DFT results

DFT (r2SCAN) run on La₃Mg₃Ir₂Au in P6̄2m, No. 189 finished: EFG asymmetry parameter η at the La site = 0.06
DFT (r2SCAN) run on CrFeAl in I4mm, No. 107 (remark: The state that began with all its spins parallel has moments of quite other sizes, and lies 131 meV per spin above this order in r2SCAN, which is far less than in the model. So its spins don't follow the model, and none of these values can be relied on) finished: ΘCW = -2340 K
r²SCAN+rVV10 run on RbAuGeSe₃ in C2/m, No. 12 finished: Au quadrupolar coupling constant CQ (absolute value) = 674 MHz, highest nuclear quadrupole resonance frequency of gold = 337 MHz
r²SCAN+U run on Fe₂(HPO₃)₃ in P6₃/m, No. 176, at T = 600 K finished: heat-carrier mean free path (median) = 13 nm, median τ of heat-carrying phonons = 4.8 ps
DFT (r2SCAN) run on Y₂MgPt₂ in P4/mbm, No. 127 finished: principal component of the electric field gradient at the platinum site = 15.7 ×10²¹ V/m², EFG asymmetry parameter η at the Pt site = 0.25
DFT (r2SCAN) run on CaAuZn₂ in Cmcm, No. 63, Au-197 Mossbauer data finished: quadrupole splitting ΔEQ of Au = -1.58 mm/s, principal component of the electric field gradient at the gold site = -14.6 ×10²¹ V/m², EFG asymmetry parameter η at the Au site = 0.34
r²SCAN+rVV10 with HSE06 band edges run on monoclinic HfZrO₄(102̄) [ferroelectric hafnia (210)]/Bi₂SiO₅(100) (remark: this method missed its lab check) finished: CBO (HfZrO₄ − Bi₂SiO₅) = 1.84 eV
DFT (r2SCAN) run on IrAuZn₂ in P4/mmm, No. 123, Au-197 Mossbauer data finished: quadrupole splitting ΔEQ of Au = 3.29 mm/s, principal component of the electric field gradient at the gold site = 31.0 ×10²¹ V/m², EFG asymmetry parameter η at the Au site = 0.00